Computed values

Q: What does r²SCAN+D4 give for AlInO2Cl2 in Pmm2 (remark: doubtful: it includes the strain energy of another functional's geometry)?
A: The mixing energy relative to InOCl and AlOCl in the Pmmn structure is 96.26 meV/atom.